Simulation summary

La2YScO6 [No. 14] / HSE06 / cell volume per atom 14.2 Å³/atom
MnCdZn2 [I4/mmm] / HSE06 / computed band gap 0.00 eV
Sc2V3Cu [R-3m] / AM05 / DOS within ~0.2 eV of EF 1.183 states/eV per atom
Si3C2Ge [No. 8] / SevenNet-l3i5 (machine-learned potential) / cell volume per atom 13.6 Å³/atom
Co2PdAl4 [Imm2] / r2SCAN+rVV10 (remark: doubtful: it includes the strain energy of another functional's geometry) / heat of formation -0.29 eV/atom
BaPt2Si [No. 59] / r2SCAN / cell volume per atom 23.0 Å³/atom
In2LaPt [Cmcm] / r2SCAN / cell volume per atom 23.8 Å³/atom
Ga2Sc3N5 [No. 12], +3% biaxial strain in the (010) plane, other dimensions held / r2SCAN / effective mass of electrons 0.51 m_0
SrYMg4Pt2 [No. 38] / r2SCAN / lattice parameter a 8.267 angstrom / b-axis lattice constant 4.215 angstrom / c lattice constant 10.57 angstrom / ρ_calc 5.983 g cm⁻³ / mean nearest-neighbor separation 2.816 angstrom / shortest Y nearest-neighbour distance 3.010 angstrom
Lu2FeO4 [No. 139] / PBEsol / DOS within ~0.2 eV of EF 0.287 states/eV per atom / spin polarisation of the electronic states near the Fermi level -66.31 % / highest spin magnetic moment among all atomic sites 2.224 μB
Hf3Te2 [No. 139] / vdW-DF2 / DOS within ~0.2 eV of EF 0.645 states/eV per atom
PbCd3SeTe3 [No. 25], +1% biaxial strain in the (001) plane, other dimensions held / PBEsol (remark: doubtful) / harmonic average of the effective mass of holes over crystal directions 0.830 m_0
Mn4CuAgGa2 [No. 6], on the lattice of V4CuAgGa2 / r2SCAN / net spin moment 1.79 μB per atom
Cd3HgSeS3 [No. 1] / PBEsol / effective mass of electrons 0.05 m_0
CSe2 [Pnma] / vdW-DF-cx / harmonic average of the effective mass of holes over crystal directions 1.320 m_0
CuNCO [No. 11], +1.5% biaxial strain in the (001) plane / rev-vdW-DF2 (remark: doubtful) / effective mass of electrons 1.92 m_0
C2H7N3O2 [P-1], at 1 GPa / HSE06+D3(BJ) (remark: without LO-TO splitting) / maximum zone-center phonon frequency (no LO-TO splitting) 3335 cm⁻¹
Cd4Mg3S6Se [No. 160] / PET-OMat-S+D3(BJ) (machine-learned potential) / Hill shear modulus 16.67 GPa / polycrystalline Young's modulus (Hill) 45.55 GPa / c11 84.61 GPa / c12 45.43 GPa / c13 40.32 GPa / c33 90.14 GPa
Au2Ni2In2BiSb [Pm] / r2SCAN / mean Au-site bond distance (CN = 8) 2.783 angstrom
K2NiF4-type calcium orthogermanate, +1.5% biaxial strain in the (001) plane, other dimensions held / revTPSS / effective mass of electrons 0.39 m_0
Pb6SSe4Te [No. 156] / N12 / cell volume per atom 29.3 Å³/atom
VIr2 [No. 63] / r2SCAN / ρ_calc 17.49 g cm⁻³ / mean nearest-neighbor separation 2.651 angstrom / lattice parameter a 2.735 angstrom / b-axis lattice constant 13.99 angstrom / c lattice constant 4.322 angstrom / mean V-site bond distance (CN = 12) 2.691 angstrom
CdZn4S3Se2 [I-4m2] / DD-r2SCANH / computed band gap 2.86 eV
CoRuAs [F-43m] / PET-OMat-S (machine-learned potential) / Hill shear modulus 37.62 GPa / polycrystalline Young's modulus (Hill) 106.0 GPa / c11 294.7 GPa / c12 143.4 GPa / c44 22.61 GPa / VRH Poisson's ratio 0.409
CaZnAs [No. 12] / SevenNet-l3i5+D3(BJ) (machine-learned potential) (remark: without LO-TO splitting) / maximum zone-center phonon frequency (no LO-TO splitting) 196 cm⁻¹
VAg3 [No. 221] / r2SCAN+rVV10 / net spin moment 0.94 μB per atom
Hg2Cd3Te5 [No. 160] / SCAN / computed band gap 0.00 eV
Ba3As2S8 [No. 164], +0.75% biaxial strain in the (0001) plane / LDA / effective mass of electrons 0.40 m_0
Sr2Zn3Cd5 [No. 115], on the lattice of Sr2Zn3Al5 / r2SCAN / mean nearest-neighbor separation 2.733 angstrom / mean first-shell distance ⟨R⟩ for the Cd site 2.718 angstrom
Ga2Al2NP3 [Cm], +1% biaxial strain in the (100) plane / HSE06 / computed band gap 1.14 eV
PbGe7SeTe7 [No. 8] / r2SCAN / shortest Pb nearest-neighbour distance 3.057 angstrom / maximum first-shell bond length around lead 3.402 angstrom
NiAs-type ScTe [P63/mmc], -2.4% uniaxial strain along [11-20] / HSE12s / DOS within ~0.2 eV of EF 0.541 states/eV per atom / average vF 4.769 10⁵ m/s